First-principles data

| crystal | space group | theory | result | experiment |
|---|---|---|---|---|
| LiRbTe | P4/nmm, tetragonal | r2SCAN | volume 32.6 Å³ per atom | - |
| AuAgTe | Cmcm, orthorhombic | HSE06 | volume 28.1 Å³ per atom | - |
| Cd2Br5CN | Cm, monoclinic | HSE06 | computed band gap 2.65 eV | - |
| Cs2HfCl4F2 | C2/m | r2SCAN | electronic permittivity 2.54 | - |
| BeBP2 | P-4m2, tetragonal | r2SCAN | density 2.59 g/cm³; energy above competing phases 160 meV/atom; cohesive energy 4.45 eV/atom; states at Fermi level 0.16 per eV per atom | - |
| Al2Hg2Sr | I4/mmm, tetragonal | r2SCAN | formation energy -0.36 eV per atom | - |
| R-Nb2O5 | C2/m | r2SCAN | electronic permittivity 4.71; lowest optical vibration 125 cm⁻¹; highest vibration at Γ, with the longitudinal shift 988 cm⁻¹; largest principal refractive index 2.22; largest principal Born charge of Nb 7.31 e | - |
| Ta2Zr3C5 | R-3m, rhombohedral | r2SCAN | volume 12.2 Å³ per atom | - |
| Cr3BiSe6 | C2/m, monoclinic | r2SCAN+rVV10 | magnetic moment 0.90 μB per atom | - |
| B2 IrSc | - | r2SCAN | resistivity at 300 K of a square wire 8 nm wide in r2SCAN 26.9 μΩ cm | - |
| Bi3SIBr2 | C2/m, monoclinic | r2SCAN+rVV10 | density 6.54 g/cm³; cohesive energy 2.66 eV/atom | - |
| magnesium sulfate (MgSO4) | Cmcm, orthorhombic | r2SCAN | density 3.02 g/cm³; energy above competing phases -79 meV/atom; cohesive energy 4.79 eV/atom | density = 2.96 g/cm³ (orthorhombic); MgSO4 (phase not stated): cohesive energy = 2708.1 kJ/mol (enthalpy of atomisation at 298 K) |
| Ga8Pt4Li | Pm-3m, cubic | r2SCAN, from the optical spectrum | plasma energy of the free electrons 7.90 eV | - |
| AgScSe2 | P-3m1 | r2SCAN+rVV10 | volume 21.4 Å³ per atom | - |
| Al3Cu | P4/mmm, tetragonal | r2SCAN+rVV10 | highest plasma frequency of any direction 9.85 eV; difference between the highest and the lowest plasma frequency 1.80 eV | - |
| TiBa3S5 | I4/mcm, tetragonal | r2SCAN+rVV10 | density 4.19 g/cm³; energy above competing phases -13 meV/atom; cohesive energy 5.22 eV/atom | - |